We ran PBEsol on La$_2$CoGaO$_6$ in R-3, rhombohedral and found that its magnetic moment is 0.00 μB per atom.
We ran r2SCAN, from the optical spectrum on LiNiB in Cmcm and found that its conduction-electron plasma energy is 4.25 eV.
When RuOsB$_2$ in Imm2, orthorhombic is calculated with r²SCAN, the calculated energy band gap is 0.00 eV.
As measured, PdCl2 (orthorhombic, Pnnm) has a formation enthalpy of -41.39 kcal/mol (298 K). When PdCl2 in C2/m is calculated with r2SCAN+rVV10, the formation energy is -0.67 eV per atom.
When Li2MnBr4 in Cmmm is calculated with r2SCAN+U, the largest site-resolved magnetic moment is 4.57 Bohr magnetons, the μ$_{0M}$ is 0.00 T and the ferromagnetic stabilization energy relative to the lowest competing magnetic order is -1 meV per magnetic atom.
We ran r²SCAN on AcZnPO in P4/nmm, tetragonal and found that its magnetic moment is 0.00 μB per atom.
When L12 MnPt$_3$ in Pm-3m, cubic is calculated with r²SCAN, the root-mean-square Fermi speed ⟨v_F²⟩^(1/2) is 5.38 10⁵ m/s and the difference in squared plasma frequency (majority spin minus minority spin) is 8.5 eV².
We ran r²SCAN on Lu3CSb in Pm-3m and found that its width of the hyperbolic energy window is 0.00 eV, its chroma is 13, its CIE L* is 67, its a* value is 9, its color coordinate b* is 9 and its lowest plasma energy ħω_p over all polarisations is 4.96 eV.